Computed values

| Compound | Space group | Functional | Elastic constant C44 [GPa] | Poisson's ratio (Hill average) | Vickers hardness (empirical estimate) [GPa] | Longitudinal speed of sound in a polycrystal [km/s] | Transverse speed of sound in a polycrystal [km/s] | Elastic Debye temperature [K] |
|---|---|---|---|---|---|---|---|---|
| rhombohedral InGa2B2As5 | R3m | MACE-MPA-0 (machine-learned potential) | 27.14 | 0.314 | 4.307 | 4.525 | 2.356 | 284.4 |